DFT results

* OH-terminated α-cristobalite SiO2(101) with 4.9 single Si-OH groups per nm², band of the O-H stretch of hydrogen-bonded OH bonded to Si (the lower in wavenumber of 2 such; one mode per cell) at the reacting site after the step O-SiMe3* + SiH2(NEt2)2 → O-SiH2(NEt2)* + SiMe3(NEt2) (earlier: SiMe3(NMe2) binds at O-H and loses NMe2 as HNMe2), cell covering 1.6 square nanometres: r²SCAN+rVV10 (remark: such values missed their lab check in r2SCAN+rVV10; the product may have lower forms; rough for a hydrogen-bonded group) anharmonic frequency (Morse estimate) 2638 cm⁻¹